Simulation summary

Task: estimate the GFN1-xTB (tight binding) result for GaAl2PAs2 (Cm).
Answer: isotropic shear modulus μ (Hill approximation) 32.47 GPa, aggregate Young's modulus Y (VRH) 83.58 GPa, ν_VRH 0.287, empirical-model Hv 4.904 GPa, longitudinal sound velocity vl (polycrystalline) 5.335 km s⁻¹ and shear sound speed (polycrystalline) 2.917 km s⁻¹